Ge<sub>3</sub>S<sub>5</sub>Se (R3) by r2SCAN+rVV10 -> mass per unit volume 4.157 g/cm3, average nearest-neighbour interatomic distance 2.413 Å, a-axis lattice constant 5.958 Å, c lattice constant 17.82 Å, mean bond length between the Ge site and its 6 nearest neighbours 2.430 Å
ordered Fe<sub>2</sub>In<sub>0.5</sub>Ga<sub>0.5</sub>N (P-6m2) by DFT (PBEsol) -> mass per unit volume 8.245 g/cm3, average nearest-neighbour interatomic distance 2.098 Å, a-axis lattice constant 2.906 Å, c lattice constant 12.01 Å, mean bond length between the Fe site and its 3 nearest neighbours 1.905 Å
ZrIrZn5 (P4/mmm) by DFT (r2SCAN) -> mass per unit volume 8.696 g/cm3, average nearest-neighbour interatomic distance 2.619 Å, a-axis lattice constant 4.405 Å, mean bond length between the Ir site and its 8 nearest neighbours 2.548 Å
RhNiAgIn<sub>3</sub> (Amm2) by DFT (r2SCAN) -> mass per unit volume 9.941 g/cm3, average nearest-neighbour interatomic distance 2.744 Å, a-axis lattice constant 3.226 Å, length of lattice vector b 4.589 Å, c lattice constant 13.85 Å, first-shell ⟨d⟩ at the In site 2.978 Å
Sn<sub>3</sub>Ge<sub>3</sub>SeS<sub>3</sub>Te<sub>2</sub> (P1), P1 order with 50% unlike pairs by DFT (PBEsol) -> mass per unit volume 5.730 g/cm3, average nearest-neighbour interatomic distance 2.678 Å, a-axis lattice constant 8.110 Å, length of lattice vector b 8.234 Å, c lattice constant 9.183 Å
Fe<sub>2</sub>AgGa<sub>3</sub> (P4/mmm) by DFT (PBEsol) -> mass per unit volume 9.042 g/cm3, average nearest-neighbour interatomic distance 2.515 Å, a-axis lattice constant 2.834 Å, c lattice constant 9.805 Å, first-shell ⟨d⟩ at the Ga site 2.566 Å
Al<sub>5</sub>N<sub>2</sub>P<sub>2</sub>Bi (I-4m2) by DFT (r2SCAN) -> mass per unit volume 4.151 g/cm3, average nearest-neighbour interatomic distance 2.149 Å, a-axis lattice constant 3.542 Å, c lattice constant 27.67 Å, mean bond length between the Bi site and its 4 nearest neighbours 2.876 Å
Ga<sub>2</sub>GeTe<sub>4</sub> (I-4m2) by DFT (r2SCAN) -> mass per unit volume 6.245 g/cm3, average nearest-neighbour interatomic distance 2.789 Å, a-axis lattice constant 5.821 Å, c lattice constant 11.34 Å, mean bond length between the Ga site and its 6 nearest neighbours 2.866 Å